First-principles data

GGA-PBEsol gives Cd1 Mg1 S2 (0 1 0) (space group Pna2<sub>1</sub>, orthorhombic) (thickness t = 8.1 Å) an ionization potential of 6.41 eV.
PET-MAD-S 1.6 (machine-learned potential) gives a Hf-on-Ta substitution (Hf<sub>Ta</sub>) in C15 TaV<sub>2</sub> (space group Fd-3m, cubic) (1-in-8 replacement) a ΔE<sub>sub</sub> of 0.62 eV.
r²SCAN gives Ca4 Pd5 Zr1 (1 0 1) (space group P4/mmm, tetragonal) (thickness t = 10.1 Å) a γ<sub>surf</sub> of 1.30 J/m^2.
HSE gives Ta1 W1 (1 1 0) (space group Fd-3m, cubic) (thickness t = 6.8 Å) (remark: doubtful: it includes the strain energy of another functional's geometry) a γ<sub>surf</sub> of 3.22 J/m^2.
DFT-LDA predicts that F4 Ge1 Mg1 (space group P1, triclinic) (remark: doubtful: it includes the strain energy of another functional's geometry) has a formation enthalpy of -2.86 eV atom⁻¹.
r²SCAN gives O substituting for B in NbB2 (space group P-3m1) (1 in 36) a unit-cell edge length a of 3.124 Å, a lattice constant c of 3.302 Å and a per-atom volume change ΔV/V<sub>0</sub> of 0.904 %.
r2SCAN+D3(BJ) predicts that the neutral In vacancy (V<sub>In</sub>) (site 2 of 2) in Ga1 In2 N8 Sc5 (space group Cm, monoclinic) (32-atom host supercell, chemical potentials taken from the elemental phases) (remark: doubtful: it includes the strain energy of another functional's geometry) has an energy of formation of 6.07 eV.
WC gives Mo3 Nb2 Ta1 (0 1 0) (space group Amm2, orthorhombic) (thickness t = 6.4 Å) an average DOS within approximately ±0.2 eV of the Fermi level of 1.324 states/eV per atom.